1. Cu3Cr8GeS16 (R3m): r²SCAN electronic density of states at the Fermi level N(E_F) 0.29 per eV per atom
2. CrMnCuAu (I-4m2): r²SCAN density of states at the Fermi level with spin-orbit coupling 0.42 per eV per atom
3. MgFe2Mo2O8Cl2 (C2/m): HSE computed smallest valence-to-conduction band separation at the same k-point 2.78 eV
4. CoPt3Sb8 (R-3): r²SCAN average Bader charge of Co -0.20 e, average Bader charge of Pt -0.89 e, average Bader charge of Sb 0.36 e
5. F6LiMnTl2 (I4/mmm, #139): r2SCAN+U site-averaged Mn spin moment (incl. induced contributions) 4 Bohr magnetons
6. IrNiW2 (Pmm2, #25): r²SCAN shear modulus 144 GPa, modulus of elasticity in tension 377 GPa, Poisson's ratio 0.30, D_calc 18.2 g/cm3, K 320 GPa, A^U 0.39
7. CaCl8IrLi2 (P-1, #2): HSE computed bandgap 1.53 eV
8. CaIn4La5 (P4/mmm, #123): r²SCAN mean atoms-in-molecules (AIM) basin volume for Ca 23.1 Å³, mean atoms-in-molecules (AIM) basin volume for La 31.0 Å³, mean atoms-in-molecules (AIM) basin volume for In 36.9 Å³